Computed values

| crystal | symmetry | system | method | remark | result |
|---|---|---|---|---|---|
| YAgSe$_{2}$ | C2/m, #12 | +1% biaxial strain in the (010) plane | DFT-r2SCAN | - | strain energy 1.253 meV atom⁻¹; mean in-plane stress σ$_{∥}$ (positive = tensile) 0.762 GPa |
| CsRb3Pb4Br12 | Pm | - | MACE-MPA-0 (machine-learned potential) | - | arithmetic mean of the Voigt and Reuss shear moduli 4.51 GPa; aggregate Young's modulus Y (VRH) 11.93 GPa; ω$_{max}$(Γ) of the simulation cell 159.0 1/cm; formation energy referenced to the Pnma phases of CsPbBr$_{3}$ and RbPbBr$_{3}$ 0.671 meV atom⁻¹; Poisson's ratio from the Hill-averaged bulk and shear moduli 0.323; speed of sound (longitudinal, polycrystalline) 1.930 km/s |
| B3AlP2Sb2 | P3m1 | - | DFT-PBEsol | - | density 4.562 g/cc; nearest-neighbor distance averaged over all atoms 2.094 Å; a 3.271 Å; lattice parameter c 14.33 Å; mean B-site bond distance (CN = 4) 2.077 Å |
| Ag2ZnVTe4 | I-4 | - | PBEsol+SOC | - | magnetization M 0.13 μ_B/atom |
| orthorhombic NiSi | Pnma, #62 | +2% uniaxial strain along [100] | DFT-r2SCAN | - | maximum first-shell bond length around nickel 2.709 Å; mean lateral strain ε$_{lat}$ -0.630 % |
| ZrP$_{2}$O$_{6}$F$_{2}$ | P$\bar{3}$m1, #164 | - | r2SCAN+D3(BJ) | - | average volume per atom 13.6 Å^3/atom |
| MnIn | P6/mmm, #191 | - | HSE12 | - | computed band gap 0.00 eV |
| ordered In$_{0.5}$Ga$_{0.5}$BSb$_{2}$ | Amm2, #38 | - | DFT-PBEsol | - | average volume per atom 24.1 Å^3/atom |
| Mg4ZnTe5 | R3m | - | DFT-HSE06 | - | computed band gap 2.51 eV |
| Be$_{3}$Hg$_{2}$ZnSe$_{6}$ | P3m1, #156 | - | DFT-PBEsol | - | stiffness matrix element C44 18.00 GPa; Poisson's ratio from the Hill-averaged bulk and shear moduli 0.328; speed of sound (longitudinal, polycrystalline) 3.887 km/s; transverse elastic wave velocity in the polycrystal 1.966 km/s; Debye temperature from elastic constants 236.4 K |
| ordered ZnS$_{0.8}$Te$_{0.2}$ | I$\bar{4}$, #82 | - | DFT (LDA) | - | average volume per atom 20.2 Å^3/atom |
| CuK2RbSe2 | #139 | - | SCAN+rVV10 | - | median optical transition energy 5.480 eV |
| In2AlP2As | P3m1 | +0.5% biaxial strain in the (0001) plane | DFT-r2SCAN | - | strain energy 0.573 meV atom⁻¹; mean in-plane stress σ$_{∥}$ (positive = tensile) 0.758 GPa |
| SrPbF$_{6}$ | P312, #149 | - | DFT (LDA) | doubtful: it includes the strain energy of another functional's geometry | heat of formation -2.88 eV/atom |
| V$_{2}$MoZn | P4/nmm, #129 | - | DFT-PBEsol | - | stiffness matrix element C13 123.1 GPa; stiffness matrix element C33 222.9 GPa; stiffness matrix element C44 41.56 GPa; maximum spin magnetic moment on a single atom 0.736 μ_B; Poisson's ratio from the Hill-averaged bulk and shear moduli 0.356; speed of sound (longitudinal, polycrystalline) 5.593 km/s |
| MgZn3Si4As8 | P1 | - | DFT-r2SCAN | - | electron effective mass 0.32 m_0 |